Calculated properties

DFT (r2SCAN) predicts that an O atom (bonded to 2 In and 2 Zn; 2.79 Å from the defect) at an O vacancy holding one H (charge -1; as H on metal; the missing O was bonded to 2 In and 1 Ga; nearest metals Ga at 1.7 Å, In at 1.9 Å, Ga at 3.3 Å, Zn at 3.6 Å and In at 3.7 Å) in a-InGaZnO₄ (low density, 4.75 g/cc) (remark: such values missed their lab check; a learned potential made the glass; it may ionize in a larger cell; metals trap two of the electrons, and in HSE06 such forms are almost never as stable as charge +1; the sign means little, as η is near 1) has a ¹⁷O quadrupolar coupling constant C_Q of -2.59 MHz and an asymmetry parameter η of the electric field gradient tensor of 0.95.